* molybdic oxide (space group R3, No. 146): r²SCAN+rVV10 calculated E$_{gap}$ 3.0 eV [observed: MoO3 (Pnma): optical gap = 3.1 eV (commercial sample, approximate, optical absorption edge)]